DFT results

| Compound | Space group | Case | Theory | Remark | Result |
|---|---|---|---|---|---|
| magnesium cadmium zinc sulfide (MgCdZn₂S₄) | No. 156 | -2% [0001] uniaxial strain | PBEsol | - | hole mass (harmonic mean over directions) 0.472 m_e; energy relative to the unstrained cell 2.226 meV/atom; uniaxial stress, positive in tension -1.643 GPa |
| Sr₂NaAsCl₂ | No. 187 | - | PBE | doubtful: the gap is so narrow that the bands may be inverted | hole mass (harmonic mean over directions) 0.806 m_e |
| barium lead zirconium oxide (BaPbZr₂O₆) | No. 25 | under biaxial strain of +3% in the (001) plane, other dimensions fixed | rSCAN | doubtful | hole mass (harmonic mean over directions) 1.661 m_e |
| ordered InSe₀.₅S₀.₅ | No. 187 | under biaxial strain of -2% in the (0001) plane | r²SCAN+rVV10 | - | hole mass (harmonic mean over directions) 0.333 m_e; energy relative to the unstrained cell 6.682 meV/atom; mean in-plane stress, positive in tension -1.966 GPa |
| Ge₄SSe₂Te | No. 8 | - | PBE+D2 | - | hole mass (harmonic mean over directions) 0.406 m_e |
| ordered Ge₀.₂₅Si₀.₇₅O₂ | No. 5 | - | PBEsol | - | hole mass (harmonic mean over directions) 2.417 m_e |
| Ba2CaWO6 | I4/m | - | r2SCAN | doubtful | hole mass (harmonic mean over directions) 5.141 m_e |
| Sn₂AsPCl₂ | - | free-standing 2D crystal | r2SCAN | - | hole mass (harmonic mean over directions) 0.231 m_e |